Compound, Symmetry, Theory, Result
AgSO4, C2/c, r²SCAN, calculated smallest valence-to-conduction band separation at the same k-point 0.79 eV
rubidium scandium tin selenide (Rb₂Sc₂SnSe₅), P2₁/m, r2SCAN+rVV10, enthalpy of formation -1.6 eV per atom
strontium beryllium silicide (SrBe₂Si₂), I4/mmm, GGA-PBE, cell volume per atom 16 Å3/atom
Y5NiPb3, P63/mcm, r²SCAN, total magnetic moment per atom 0.0 μB/atom